First-principles data

V2PtGa (space group P4/mmm) by DFT (r2SCAN) → V-site Vzz 2.63 ×10²¹ V/m², (Vxx − Vyy)/Vzz at the V site 0.12, V quadrupolar coupling constant CQ (absolute value) 3.31 MHz, highest V NQR frequency 0.707 MHz, Ga-site Vzz -4.47 ×10²¹ V/m², (Vxx − Vyy)/Vzz at the Ga site 0.00
Y2UO6 (space group Immm) by DFT (r2SCAN) → effective electron mass in the a direction 1.3 mₑ, effective electron mass in the b direction 26 mₑ
In2HfS3 (space group P2_1/m) by r2SCAN+rVV10 → Hf–S nearest-neighbor distance 2.49 Å, In–S nearest-neighbor distance 2.75 Å
BaLa3Au4 (space group Pm) by DFT (r2SCAN) → first-neighbor distance r(Au–Au) 3.07 Å, La–Au nearest-neighbor distance 3.13 Å, Ba–Au nearest-neighbor distance 3.21 Å